Simulation summary

Formula & Symmetry & Case & Method & Remark & Result \\
\hline
tetragonal AgNiZn$_2$ & P4/mmm, no. 123 & - & DFT-HSE06 & without LO-TO splitting & highest optical phonon frequency at Γ 211 cm^-1 \\
BaGeTe2 & R-3m & - & TASK & doubtful & direction-averaged hole mass m$_h$ (harmonic mean) 0.515 m₀ \\
trigonal YPd$_2$AlGa$_2$ & P-3m1, no. 164 & on the lattice of YPd2ZnGa2 & DFT-PBEsol & - & bulk resistivity at room temperature 30 micro-ohm cm \\
tetragonal Ti$_3$WZn$_2$ & P4/mmm, no. 123 & - & DFT-PBEsol & - & c$_{33}$ 170.6 GPa; c$_{44}$ 79.02 GPa; unscreened plasma energy averaged over polarisation directions 3.614 eV; Drude plasma frequency for light polarized in the basal plane 4.095 eV; free-carrier plasma energy in the c direction 2.373 eV; ρ$_{0λ}$ averaged over transport directions 12.38 10⁻¹⁶ Ω m² \\
cubic ScHfIrCu & F-43m, no. 216 & - & mBEEF & - & DOS near E$_F$ (about ±0.2 eV) 0.625 states/eV per atom; average v$_F$ 4.273 10⁵ m/s \\
rhombohedral SrZnO$_2$ & R-3m, no. 166 & +2% biaxial strain in the (10-10) plane, other dimensions held & r2SCAN+D4 & without LO-TO splitting & highest optical phonon frequency at Γ 741 cm^-1 \\
trigonal CoZn$_2$ & P-3m1, no. 164 & - & PBEsol+DMFT & - & long-time d-shell moment in the paramagnet (maximum over sites) 0.725 μ_B; highest instantaneous on-site magnetic moment of the d electrons 1.503 μ_B; quasiparticle mass renormalization 2.186 \\
hexagonal MgCuAs & P6$_3$/mmc, no. 194 & - & PET-OMAD-S (machine-learned potential) & - & Voigt–Reuss–Hill shear modulus 39.23 GPa; VRH Young's modulus 100.5 GPa; c$_{11}$ 178.7 GPa; c$_{12}$ 101.9 GPa; c$_{13}$ 13.81 GPa; c$_{33}$ 119.8 GPa \\
MnIrCoGe & F-43m & - & DFT-HSE06 & - & min. optical phonon freq. at Γ (imag. as negative) 173.7 cm^-1 \\
rhombohedral BeZnSTe & R3m, no. 160 & +0.8% uniaxial strain along [0001] & DFT-r2SCAN & - & mean transverse normal strain -0.216 % \\
SnSi4O9 & C2 & - & MACE-MPA-0 (machine-learned potential) & - & atomic volume 11 Å³/atom \\
monoclinic Cd$_2$ZnSeTe$_2$ & Cm, no. 8 & - & DFT-PBEsol & - & K$_0$ 48 GPa \\
orthorhombic V$_3$Li & Cmmm, no. 65 & - & HSE12s & - & atomic volume 14 Å³/atom \\
tetragonal Pt$_3$Pd & I4/mmm, no. 139 & -1.5% biaxial strain in the (001) plane & DFT-PBEsol & - & calculated E$_g$ 0.0 eV \\
trigonal GeSi$_{10}$C & P3m1, no. 156 & +1.5% biaxial strain in the (11-20) plane & r2SCAN+rVV10 & - & calculated E$_g$ 0.0 eV \\
trigonal Li$_3$Y$_2$ScS$_3$Te$_3$ & P31m, no. 157 & - & DFT-r2SCAN & - & ε$_∞$ (isotropic average) 5.980; direction-averaged n(0) 2.445 \\